Simulation summary

Within r²SCAN on HSE06 geometries, the nitrogen-sulfur pair (NC–SC) in diamond (C) (charge 0, spin 1/2, about Cs symmetry, nucleus: C with 4 C at 1.54 to 1.56 Å, 2.47 Å from the atom with the most spin, mean of 2 alike) (remark: this charge is never the stable one) is found to have a net spin within the atom's Voronoi cell of 0.022 electrons.

The gallium-sulfur pair (GaSi–SC) in 4H-SiC (4H polytype, charge 0, spin 1/2, on the hexagonal site of C and the hexagonal site of Si, about C1 symmetry, nucleus: C with 4 Si at 1.87 to 1.90 Å, 4.52 Å from the atom with the most spin) was studied in r²SCAN on HSE06 geometries (remark: may not be the lowest state of this charge; the cell is far too small for this state; sensitive to the k-mesh), where its net spin within the atom's Voronoi cell equals 0.011 electrons.

Within DD-PBE0 on HSE06 geometries, platinum on the titanium site (PtTi) in rutile TiO<sub>2</sub> (charge -1, spin 1/2, about D2h symmetry, nucleus: Ti with 6 O at 1.91 to 2.01 Å, 2.95 Å from the atom with the most spin, mean of 2 alike) is found to have a net spin within the atom's Voronoi cell of 0.026 electrons.

Within PBEsol on HSE06 geometries, the silicon-vacancy pair (SiLa–VO) in hexagonal La<sub>2</sub>O<sub>3</sub> (P-3m1) (charge +2, spin 1/2, on the O site with 6 La at a mean 2.73 Å, about Cs symmetry, nucleus: La with 6 O at 2.35 to 2.71 Å, with the most spin) is found to have a net spin within the atom's Voronoi cell of 0.187 electrons.

F on O's site next to F on O's site in HfSiO4 (I41/amd) (charge +1, spin 1/2, about C2 symmetry, nucleus: Hf with 8 O at 2.11 to 2.27 Å, 3.66 Å from the atom with the most spin, mean of 2 alike) was studied in r²SCAN on HSE06 geometries (remark: this charge is never the stable one), where its net spin within the atom's Voronoi cell equals 0.005 electrons.

Within DD-PBE0 on HSE06 geometries, Se on Si's site next to Sn on Si's site in diamond cubic Si (Fd-3m) (charge +1, spin 1/2, about C3v symmetry, nucleus: Se with 3 Si at 2.51 Å and 1 Sn at 2.71 Å, part of the defect, 2.51 Å from the atom with the most spin) (remark: probably depends on the cell's size) is found to have a net spin within the atom's Voronoi cell of 0.034 electrons.

Within DFT-HSE06, a titanium interstitial defect (Ti<sub>i</sub>) in diamond-cubic Ge (Fd-3m) (at the measured lattice, charge +2, spin 1, about C3v symmetry, nucleus: Ge with 4 Ge at 2.45 to 2.57 Å and 1 Ti at 2.83 Å, 2.83 Å from the atom with the most spin, mean of 3 alike) is found to have a net spin within the atom's Voronoi cell of 0.032 electrons, a net s-electron spin within the atom's projector augmented-wave sphere of -0.001 electrons, a PAW-sphere p spin population of the atom of 0.004 electrons and a d-orbital spin population in the atom's PAW sphere of 0.002 electrons.

The zirconium-copper pair (Zr<sub>Si</sub>–Cu<sub>i</sub>) in α-quartz SiO<sub>2</sub> (P3<sub>2</sub>21) (charge +2, spin 1/2, about C1 symmetry, nucleus: Si with 4 O at 1.59 to 1.66 Å, 2.82 Å from the atom with the most spin) was studied in DFT-HSE06, where its net spin within the atom's Voronoi cell equals 0.001 electrons.

Cl on O's site next to Sr on Zr's site in monoclinic ZrO2 (P21/c) (charge -2, spin 1/2, on the O site with 3 Zr at a mean 2.09 Å, about C1 symmetry, nucleus: Zr with 7 O at 2.05 to 2.27 Å, 5.57 Å from the atom with the most spin) was studied in PBEsol on HSE06 geometries, where its net spin within the atom's Voronoi cell equals 0.007 electrons.

Within DD-PBE0 on HSE06 geometries, the nitrogen-phosphorus pair (NP–PIn) in zincblende InP (F-43m) (charge +1, spin 1/2, about C3v symmetry, nucleus: In with 4 P at 2.55 to 2.56 Å, 4.43 Å from the atom with the most spin, mean of 3 alike) (remark: this charge is never the stable one) is found to have a net spin within the atom's Voronoi cell of -0.001 electrons.

The titanium-nitrogen pair (Ti<sub>Hf</sub>–N<sub>i</sub>) in baddeleyite-type HfO<sub>2</sub> (charge 0, spin 1/2, about C1 symmetry, nucleus: Ti with 7 O at 1.94 to 2.54 Å and 1 N at 2.04 Å, part of the defect, 2.04 Å from the atom with the most spin) was studied in DFT-HSE06 (remark: this charge is never the stable one), where its net spin within the atom's Voronoi cell equals -0.044 electrons, its net s-electron spin within the atom's projector augmented-wave sphere equals -0.001 electrons, its PAW-sphere p spin population of the atom equals -0.002 electrons and its d-orbital spin population in the atom's PAW sphere equals -0.045 electrons.

Within r²SCAN on HSE06 geometries, the yttrium-zirconium pair (YAl–ZrAl) in w-AlN (charge 0, spin 1/2, about Cs symmetry, nucleus: Zr with 5 N at 2.05 to 2.72 Å, part of the defect and with the most spin) is found to have a net spin within the atom's Voronoi cell of 0.515 electrons.

The beryllium-indium pair (BeGa–InGa) in monoclinic Ga<sub>2</sub>O<sub>3</sub> (charge +1, spin 1, on the Ga site with 4 O at a mean 1.84 Å and the Ga site with 6 O at a mean 2.00 Å, about C1 symmetry, nucleus: Ga with 6 O at 1.91 to 2.11 Å, 4.19 Å from the atom with the most spin) was studied in r²SCAN on HSE06 geometries, where its net spin within the atom's Voronoi cell equals -0.006 electrons.

Within DFT-HSE06, Mn on Si's site in Si2N2O (Cmc21) (charge -1, spin 2, about C1 symmetry, nucleus: Si with 1 O at 1.64 Å and 3 N at 1.67 to 1.74 Å, 3.13 Å from the atom with the most spin) is found to have a net spin within the atom's Voronoi cell of 0.013 electrons, a net s-electron spin within the atom's projector augmented-wave sphere of 0.002 electrons, a PAW-sphere p spin population of the atom of 0.004 electrons and a d-orbital spin population in the atom's PAW sphere of 0.004 electrons.

The cadmium-vacancy pair (CdGa–VP) in zincblende GaP (F-43m) (charge +1, spin 1/2, about Cs symmetry, nucleus: Ga with 4 P at 2.36 to 2.39 Å, 3.68 Å from the atom with the most spin, mean of 2 alike, the higher in isotropic coupling's size of 2 such) was studied in DD-PBE0 on HSE06 geometries (remark: this charge is never the stable one), where its net spin within the atom's Voronoi cell equals 0.007 electrons.

Zr on Y's site next to a vacancy of Y in cubic Y2O3 (Ia-3) (charge -1, spin 1/2, on the Y site with 6 O at a mean 2.28 Å and the Y site with 6 O at a mean 2.28 Å, about C1 symmetry, nucleus: Y with 6 O at 2.20 to 2.37 Å, 2.28 Å from the atom with the most spin) was studied in DFT-HSE06 (remark: this charge is never the stable one), where its net spin within the atom's Voronoi cell equals -0.009 electrons, its net s-electron spin within the atom's projector augmented-wave sphere equals -0.002 electrons, its PAW-sphere p spin population of the atom equals -0.005 electrons, its d-orbital spin population in the atom's PAW sphere equals -0.011 electrons and its f-projected spin magnetization within the atom's PAW sphere equals 0.001 electrons.